Calculated properties

When the (100) surface of ordered PbS$_{0.5}$Se$_{0.5}$ (space group P4/nmm) (slab thickness = 4.2 Å) is calculated with DFT-r2SCAN, the mean NN distance is 2.772 Å, the distance between the top and bottom atomic planes of the slab is 2.190 Å and the shortest interatomic distance is 2.724 Å. When the (11-20) surface of BeZn$_{3}$S$_{3}$Se (space group R3m) (slab thickness = 7.5 Å) is calculated with DFT-PBEsol, the mean NN distance is 2.205 Å, the distance between the top and bottom atomic planes of the slab is 6.511 Å and the shortest interatomic distance is 2.018 Å. We ran PBE+D3(BJ) on an ultrathin sheet of ZrSSe (space group P6$_{3}$mc) (4 ML) and found that its mean NN distance is 2.613 Å, its distance between the outermost atomic planes is 21.83 Å and its average layer-to-layer distance is 6.190 Å. When the (0001) surface of hcp Mn (slab thickness = 12.0 Å) is calculated with DFT-PBE (remark: doubtful), the mean NN distance is 2.377 Å, the distance between the top and bottom atomic planes of the slab is 9.873 Å and the shortest interatomic distance is 2.360 Å. When the (010) surface of HfZr$_{2}$CN$_{2}$ (space group Imm2) (slab thickness = 9.2 Å) is calculated with DFT-PBE, the mean NN distance is 2.209 Å, the distance between the top and bottom atomic planes of the slab is 6.993 Å and the shortest interatomic distance is 2.100 Å. When a sheet of HfSSe (space group P2/m) (1 layer) is calculated with r2SCAN+D3(BJ), the mean NN distance is 2.579 Å, the distance between the outermost atomic planes is 3.194 Å, the lattice parameter along the a axis is 3.689 Å and the lattice parameter b is 6.379 Å. When an ultrathin sheet of ordered Sn$_{0.75}$Ge$_{0.25}$O (space group I4mm) (2 ML) is calculated with rev-vdW-DF2, the mean NN distance is 2.151 Å, the distance between the outermost atomic planes is 7.217 Å and the average layer-to-layer distance is 4.814 Å. We ran DFT-PBE on the (010) surface of TaNb$_{2}$C$_{3}$ (space group Immm) (slab thickness = 6.7 Å) and found that its mean NN distance is 2.166 Å, its distance between the top and bottom atomic planes of the slab is 4.657 Å and its shortest interatomic distance is 2.086 Å. When the (101) surface of LaMn$_{2}$Ge$_{2}$ (space group I4/mmm) (slab thickness = 3.8 Å) is calculated with DFT-PBE, the mean NN distance is 2.561 Å, the distance between the top and bottom atomic planes of the slab is 2.878 Å and the shortest interatomic distance is 2.422 Å. When the (100) surface of PbSn (space group Pmma) (slab thickness = 11.8 Å) is calculated with DFT-PBEsol, the mean NN distance is 2.891 Å, the distance between the top and bottom atomic planes of the slab is 10.09 Å and the shortest interatomic distance is 2.839 Å. We ran rev-vdW-DF2 on a sheet of Sn2SSe (space group Pmc21) (1 layer) and found that its mean NN distance is 2.655 Å, its distance between the outermost atomic planes is 2.889 Å, its lattice parameter along the a axis is 4.153 Å and its lattice parameter b is 4.346 Å. When the (100) surface of InGa2P2Sb (space group I-4m2) (8.2 Å film) is calculated with DFT-PBEsol, the mean NN distance is 2.439 Å, the distance between the top and bottom atomic planes of the slab is 6.724 Å and the shortest interatomic distance is 2.322 Å. When the (110) surface of Li4SrN2 (space group I41/amd) (5.3 Å film) is calculated with DFT-PBEsol, the mean NN distance is 1.969 Å, the distance between the top and bottom atomic planes of the slab is 5.268 Å and the shortest interatomic distance is 1.814 Å. When the (111) surface of Mo (slab thickness = 6.4 Å) is calculated with DFT-PBE, the mean NN distance is 2.618 Å, the distance between the top and bottom atomic planes of the slab is 5.063 Å and the shortest interatomic distance is 2.531 Å. When the (11-20) surface of CoNiSi$_{2}$As$_{2}$ (space group R3m) (slab thickness = 8.2 Å) is calculated with DFT-PBE, the mean NN distance is 2.336 Å, the distance between the top and bottom atomic planes of the slab is 6.108 Å and the shortest interatomic distance is 2.260 Å. We ran DFT-r2SCAN on the (111) surface of L12-ordered Au$_{3}$Ag (slab thickness = 4.7 Å) and found that its mean NN distance is 2.906 Å, its distance between the top and bottom atomic planes of the slab is 2.452 Å and its shortest interatomic distance is 2.904 Å.